Computed values

Ti3Pt (space group Pm-3n), arsenic atom occupying a titanium lattice site (As_Ti), 1 in 24 by HSE => substitution energy -0.49 eV
Si4C3Ge (space group Pmn2_1), phosphorus atom occupying a carbon lattice site (P_C) (site 1 of 3), 1 in 12 by PET-OMAD-S (machine-learned potential) => substitution energy 1.23 eV
VPd3 (space group Pm-3m), lutetium atom occupying a vanadium lattice site (Lu_V), 1 in 8 by r²SCAN (remark: doubtful) => substitution energy -2.51 eV
ordered TaW0.5Mo0.5 (space group F-43m), silver atom occupying a molybdenum lattice site (Ag_Mo), 1 in 8 by HSE (remark: doubtful) => substitution energy 2.37 eV
SrSnSeTe (space group Pmm2), silver atom occupying a strontium lattice site (Ag_Sr), 1 in 8 by r²SCAN => substitution energy 4.36 eV
LuSBr (space group Pmmn), arsenic atom occupying a sulfur lattice site (As_S), 1 in 8 by BEEF-vdW (remark: doubtful: it includes the strain energy of another functional's geometry) => substitution energy 3.43 eV
Sr3BeN2O (space group P4/mmm), magnesium atom occupying a beryllium lattice site (Mg_Be), 1 in 4 by MACE-MPA-0 (machine-learned potential) => substitution energy 2.29 eV
ScNbO4 (space group Pnc2), Ge substituting for Nb, 1 in 8 by vdW-DF-cx (remark: doubtful: it includes the strain energy of another functional's geometry) => substitution energy 6.05 eV
Pb3SnS4 (space group Amm2), arsenic atom occupying a sulfur lattice site (As_S) (next to 3 Pb and 2 Sn), 1 in 12 by PET-OMat-S (machine-learned potential) (remark: doubtful: it includes the strain energy of another functional's geometry) => substitution energy 1.48 eV
MgPd3Au3 (space group P63/m), Cu substituting for Pd, 1 in 12 by HSE (remark: doubtful: it includes the strain energy of another functional's geometry) => substitution energy 0.40 eV
TaCr2 (space group Fd-3m), Na substituting for Ta, 1 in 8 by GGA-PBEsol => substitution energy 4.11 eV
SrMgNiGa (space group R3m), barium atom occupying a strontium lattice site (Ba_Sr), 1 in 8 by rev-vdW-DF2 (remark: doubtful: it includes the strain energy of another functional's geometry) => substitution energy 0.10 eV
tantalum dioxide (space group I4_1/a), niobium atom occupying a tantalum lattice site (Nb_Ta), 1 in 8 by vdW-DF-cx (remark: doubtful: it includes the strain energy of another functional's geometry) => substitution energy 0.08 eV
Mg3La4Ag (space group P4/mmm), indium atom occupying a silver lattice site (In_Ag), 1 in 4 by PET-MAD-S 1.6 (machine-learned potential) => substitution energy -0.86 eV
monocalcium aluminate (space group P2_1/m), tantalum atom occupying a calcium lattice site (Ta_Ca), 1 in 4 by r²SCAN => substitution energy 7.09 eV
ilmenite-type calcium tin oxide, scandium atom occupying a tin lattice site (Sc_Sn), 1 in 8 by PET-OMat-S (machine-learned potential) => substitution energy -3.17 eV
Sr2Au5Al5 (space group Pmmm), mercury atom occupying an aluminum lattice site (Hg_Al) (next to 3 Al and 5 Au), 1 in 10 by GGA-PBEsol => substitution energy 0.52 eV
Sn2Ge7Si3 (space group Cm), bismuth atom occupying a tin lattice site (Bi_Sn) (next to 3 Ge and 1 Si), 1 in 6 by MACE-MPA-0 (machine-learned potential) => substitution energy 0.61 eV
A15 Cr3Rh, yttrium atom occupying a chromium lattice site (Y_Cr), 1 in 24 by MS-PBEl (remark: doubtful: it includes the strain energy of another functional's geometry) => substitution energy 1.32 eV
Zn3S2Se (space group P-4m2), phosphorus atom occupying a sulfur lattice site (P_S) (site 2 of 2), 1 in 16 by GGA-PBEsol => substitution energy 2.36 eV
In2Al2P3Sb (space group R3m), tin atom occupying an antimony lattice site (Sn_Sb), 1 in 4 by GGA-PBEsol => substitution energy 0.28 eV
Sc3InO (space group R-3m), phosphorus atom occupying an oxygen lattice site (P_O), 1 in 7 by HSE (remark: doubtful: it includes the strain energy of another functional's geometry) => substitution energy 3.44 eV
monoclinic lutetium(III) oxide (space group C2/m), sulfur atom occupying an oxygen lattice site (S_O) (site 2 of 5), 1 in 18 by r2SCAN+D3(BJ) (remark: doubtful: it includes the strain energy of another functional's geometry) => substitution energy 4.12 eV
calcium selenate (space group Cmce), fluorine atom occupying an oxygen lattice site (F_O) (site 1 of 3), 1 in 16 by GGA-PBEsol => substitution energy -0.55 eV